Simulation summary

ordered Cd0.25Hg0.75S0.625Se0.375 (P3m1) was studied in vdW-DF2, where its average volume per atom equals 30.9 Å³/atom.

Al4CoPt2 (P4/mmm) was studied in MS1, where its net magnetization equals 0.21 μB per atom.